DFT results

Y2VAsO8 [I-4m2] was studied in DFT-PBEsol, where its harmonic mean of the directional hole effective masses equals 3.572 m_e.

Ga₂Ba₂O₅ [C2/m] was studied in SCAN (remark: doubtful), where its harmonic mean of the directional hole effective masses equals 1.393 m_e.

lithium zinc phosphate [I4̄] was studied in DFT-PBEsol, where its harmonic mean of the directional hole effective masses equals 2.752 m_e, its modulus of rigidity (Hill average) equals 28.38 GPa, its Young's modulus (Voigt–Reuss–Hill average) equals 74.57 GPa, its elastic tensor component C11 equals 94.71 GPa and its elastic tensor component C12 equals 41.46 GPa.

Within DFT-PBEsol, Cs4OBr2 [I4/mmm] (remark: doubtful) is found to have a harmonic mean of the directional hole effective masses of 0.932 m_e.

Cs2CuAuCl6 [I4/mmm] was studied in MS0, where its harmonic mean of the directional hole effective masses equals 0.559 m_e.

AgSbS [Pnma] was studied in mBEEF, where its harmonic mean of the directional hole effective masses equals 0.246 m_e.

Al₃GaIn₂ScN₇ [Cm] was studied in DFT-r2SCAN, where its harmonic mean of the directional hole effective masses equals 0.918 m_e and its formation energy referenced to the Cm phases of ScGa₃Al₃N₇ and ScIn₃Al₃N₇ equals 4.129 meV/atom.

ZrS2IBr [P-1] was studied in TM, where its harmonic mean of the directional hole effective masses equals 2.048 m_e.

Al₂Ga₃PAs₄ [Cm] was studied in DFT-PBEsol, where its harmonic mean of the directional hole effective masses equals 0.180 m_e, its modulus of rigidity (Hill average) equals 43.19 GPa, its Young's modulus (Voigt–Reuss–Hill average) equals 108.3 GPa, its Poisson's ratio (Hill) equals 0.254 and its theoretical Vickers hardness (Hv, empirical model) equals 6.522 GPa.

PdRb₂O₂ [Immm] was studied in DFT-r2SCAN, where its harmonic mean of the directional hole effective masses equals 1.780 m_e.

CdNaCsO₂ [C2/c] was studied in DFT-PBEsol, where its harmonic mean of the directional hole effective masses equals 1.379 m_e, its modulus of rigidity (Hill average) equals 11.73 GPa, its Young's modulus (Voigt–Reuss–Hill average) equals 32.63 GPa, its highest Γ-point phonon frequency of the simulation cell equals 458.6 1/cm, its Poisson's ratio (Hill) equals 0.391 and its isotropic aggregate VP equals 3.519 km s⁻¹.

MgZn2HgSe2Te2 [Pm] was studied in DFT (LDA), where its harmonic mean of the directional hole effective masses equals 0.145 m_e.

Within mBJ, PbCaSr₂Se₄ [P2/m] is found to have a harmonic mean of the directional hole effective masses of 0.678 m_e.

TaMoReS6 [Cm] was studied in rev-vdW-DF2, where its harmonic mean of the directional hole effective masses equals 0.892 m_e.

Ga₆AsN₅ [P31m] was studied in DFT-r2SCAN, where its harmonic mean of the directional hole effective masses equals 0.388 m_e, its modulus of rigidity (Hill average) equals 92.58 GPa, its Young's modulus (Voigt–Reuss–Hill average) equals 233.0 GPa, its formation energy referenced to the P63mc phases of GaN and GaAs equals 156.6 meV/atom, its Poisson's ratio (Hill) equals 0.258 and its theoretical Vickers hardness (Hv, empirical model) equals 13.98 GPa.

Sn₂Pt₂NbSc [Pmn2₁] was studied in DFT-r2SCAN, where its harmonic mean of the directional hole effective masses equals 0.817 m_e, its modulus of rigidity (Hill average) equals 66.11 GPa, its Young's modulus (Voigt–Reuss–Hill average) equals 171.9 GPa, its Poisson's ratio (Hill) equals 0.300 and its isotropic aggregate VP equals 4.773 km s⁻¹.

scandium(III) telluride [R3̄] was studied in EV93, where its harmonic mean of the directional hole effective masses equals 0.216 m_e.

Within DFT-r2SCAN, KCs₅S₆ [Amm2] (remark: doubtful) is found to have a harmonic mean of the directional hole effective masses of 3.005 m_e.

CoCrLiIO₆ [R3] was studied in DFT-PBEsol, where its harmonic mean of the directional hole effective masses equals 2.482 m_e and its formation energy referenced to the R3 phases of LiCo₂IO₆ and LiCr₂IO₆ equals 12.87 meV/atom.

Within DFT-r2SCAN, MgK₂H₃F [Immm] is found to have a harmonic mean of the directional hole effective masses of 1.743 m_e.

SnPb₂SeTe₂ [P3m1] was studied in DFT-r2SCAN (remark: doubtful), where its harmonic mean of the directional hole effective masses equals 0.096 m_e.

A 2D slab of ordered MoSe₀.₅Te₁.₅ [P2/m] (1 ML) was studied in r2SCAN+rVV10, where its harmonic mean of the directional hole effective masses equals 0.666 m_e.

Within vdW-DF3-opt2, Sb2S2Te [R3m] is found to have a harmonic mean of the directional hole effective masses of 0.228 m_e.

Bi₂S₂Se [Immm] was studied in DFT-r2SCAN, where its harmonic mean of the directional hole effective masses equals 0.256 m_e.

A 2D slab of YSiTe₃ [P3̄1m] (1 ML) was studied in r2SCAN+D3(BJ), where its harmonic mean of the directional hole effective masses equals 0.261 m_e.

CdRb₂SbH [P2₁/m] was studied in DFT-r2SCAN (remark: doubtful), where its harmonic mean of the directional hole effective masses equals 2.117 m_e.

A 2D slab of CrPS₃Te [C2/m] (1 ML) was studied in r2SCAN+rVV10, where its harmonic mean of the directional hole effective masses equals 1.603 m_e and its max. atomic spin moment ms equals 2.888 μ_B.

Sn₂TeS₆ [P3̄1m] was studied in r2SCAN+D3(BJ), where its harmonic mean of the directional hole effective masses equals 1.475 m_e.

Tl2MnSnCl6 [R-3] was studied in DFT-r2SCAN (remark: not the ground state), where its harmonic mean of the directional hole effective masses equals 0.510 m_e and its max. atomic spin moment ms equals 4.471 μ_B.

Within rev-vdW-DF2, In7GaS8 [Cm] is found to have a harmonic mean of the directional hole effective masses of 0.219 m_e and a formation energy referenced to the P63/mmc phases of GaS and InS of 9.693 meV/atom.

SnMgCa₂BaSiO₈ [P3] was studied in DFT-r2SCAN (remark: doubtful), where its harmonic mean of the directional hole effective masses equals 2.740 m_e.

A sheet of SnO [Pca21] (1 layer) was studied in rVV10, where its harmonic mean of the directional hole effective masses equals 1.125 m_e.